According to RPBE, the (010) surface of CeNi4Si [Cmmm] has an adsorption energy of whole N2 in RPBE of -0.11 eV.

At the RPBE level, the (110) face of lanthanum nickel silicide (LaNi₄Si) [Cmmm, No. 65] shows an adsorption energy of whole N2 in RPBE of -1.03 eV.